First-principles data

HSE06 gives MnCoPt6 (P4mm, No. 99) a calculated band gap of 0.00 eV.
BEEF-vdW gives Sc2OsNi (P4/mmm, No. 123) a mean Fermi velocity of 4.602 10⁵ m/s.
PBEsol predicts that Re5Fe (Cmmm, No. 65) has a bulk modulus of 364 GPa.
MACE-MPA-0 (machine-learned potential) predicts that Hf5C4O (R-3m, No. 166) has an elastic constant C44 of 150.2 GPa, a Poisson's ratio (Hill average) of 0.229, a longitudinal speed of sound in a polycrystal of 5.998 km/s, a transverse speed of sound in a polycrystal of 3.558 km/s and an elastic Debye temperature of 506.4 K.
PBEsol gives NiCo2Pd (P3m1, No. 156) a volume of 11.6 Å³ per atom.
SevenNet-0 (machine-learned potential) predicts that MgLa3O (Pmmm, No. 47) has a lowest optical phonon at the zone centre (negative if imaginary) of -139.8 cm⁻¹.
BEEF-vdW gives ScBi2Sb (Cmc21) (remark: doubtful: it includes the strain energy of another functional's geometry) a formation energy of -0.25 eV per atom.
r2SCAN predicts that TiTcPdAl (F-43m, No. 216) has a formation energy of -0.73 eV per atom.